DFT results

## CaMgAg4 (F-43m)
HSE06 results
near-Fermi-level density of states (DOS, window half-width ≈ 0.2 eV): 0.449 states/eV per atom

## Na3AgCl3Br (Pm-3m)
r2SCAN+D3(BJ)-ATM results
⟨ε∞⟩: 3.020
n∞ (orientational average): 1.738
Δn (ne − no): 0.000

## ordered AlP0.5As0.5 (I-42d)
PBEsol results
reciprocal of the direction-averaged inverse hole effective mass: 0.287 m₀
G_VRH: 42.72 GPa
Young's modulus (Voigt–Reuss–Hill average): 108.7 GPa
C11: 118.0 GPa
C12: 60.00 GPa

## BiSbTe5 (Cm), under uniaxial strain of -1% in the [010] direction
PET-MAD-S 1.6+D3(BJ) (machine-learned potential) results
volume per atom: 37.3 Å^3/atom

## RuCuAl2 (R3m), fixed AgCuAl2 cell
HISS results
near-Fermi-level density of states (DOS, window half-width ≈ 0.2 eV): 0.244 states/eV per atom

## NaMgLaAg (F-43m)
N12-SX results
calculated energy gap: 0.00 eV

## In4AlPAs4 (Imm2), under uniaxial strain of +3% in the [100] direction
LDA results
energy relative to the unstrained structure: 5.864 meV atom⁻¹
uniaxial stress σ (positive in tension): 2.410 GPa

## NiCo2Pt (P4/mmm)
PBEsol results
bulk modulus: 242 GPa

## Ag2VPO6 (C2/m), -1% equibiaxial strain in (010)
PBEsol results
energy relative to the unstrained structure: 0.888 meV atom⁻¹
avg. in-plane stress (+ = tension): -1.193 GPa

## Ga2Al3As3Sb2 (Imm2)
PBEsol results
lowest zone-center optical phonon frequency (negative if imaginary): 48.62 1/cm

## Mg2NbO3 (C2/m)
r²SCAN results
calculated energy gap: 0.00 eV

## RhPt (I41/amd)
HISS results
remark: without LO-TO splitting
maximum zone-center phonon frequency (no LO-TO splitting): 226 1/cm

## ordered W0.5Mo0.5N (Amm2)
r2SCAN+D3(BJ)+SOC results
calculated energy gap: 0.00 eV

## NbNiCuAl (P63mc)
HISS results
volume per atom: 13.6 Å^3/atom

## ScCo3Al4 (Im-3m)
MS-B86bl results
near-Fermi-level density of states (DOS, window half-width ≈ 0.4 eV): 0.688 states/eV per atom
spin polarization near EF: 13.38 %
maximum spin magnetic moment on a single atom: 0.643 Bohr magnetons

## MoGe (Pm-3m)
LDA results
near-Fermi-level density of states (DOS, window half-width ≈ 0.2 eV): 1.212 states/eV per atom